{"formula": "Cd6S5Se", "sg": "P3m1", "case": "As substituting for Se, 1 in 4", "xc": "r2SCAN", "remark": "doubtful: the moment doesn't fit the electron count, so bands are partly filled on this k-mesh", "cell spin magnetic moment [Bohr magnetons]": 0.778, "largest local spin magnetic moment μ_spin [Bohr magnetons]": 0.233}
{"formula": "monoclinic Sc2YLaO6", "sg": "Cm", "case": "(010) face, film thickness 3.4 Å", "xc": "PBEsol", "remark": "doubtful: it includes the strain energy of another functional's geometry", "surface energy [J/m^2]": 1.20}
{"formula": "trigonal AlGaTe2", "sg": "P3m1", "xc": "MS2", "calculated minimum direct band gap [eV]": 1.509}
{"formula": "orthorhombic GaCuS2", "sg": "Pmn21", "case": "substitutional germanium impurity at the gallium site, with 25% germanium", "xc": "LAK", "remark": "doubtful", "mean density of states in a window of roughly ±0.4 eV centred on E_F [states/eV per atom]": 0.218}
{"formula": "hexagonal Ni2HfSb", "sg": "P63/mmc", "case": "(10-10) face, film thickness 7.3 Å", "xc": "PBE", "⟨d_NN⟩ [Å]": 2.451, "vertical distance between the film's topmost and bottommost nuclei [Å]": 5.661, "shortest nearest-neighbor distance [Å]": 2.340}
{"formula": "monoclinic Mg2GeSiN4", "sg": "Pc", "case": "substitutional bismuth impurity at the silicon site, 1 out of 4", "xc": "PBE", "cell spin magnetic moment [Bohr magnetons]": 1, "largest local spin magnetic moment μ_spin [Bohr magnetons]": 0.208}
{"formula": "trigonal CuSi2P3", "sg": "P3m1", "xc": "PBE", "mean density of states in a window of roughly ±0.2 eV centred on E_F [states/eV per atom]": 0.348}
{"formula": "orthorhombic SnSi3", "sg": "Cmcm", "case": "neutral silicon on the tin site, 32 atoms per supercell", "xc": "HSE06@PBE", "calculated largest spacing between adjacent energy levels near the Fermi level [eV]": 0.810, "calculated occupied-unoccupied gap [eV]": 0.810}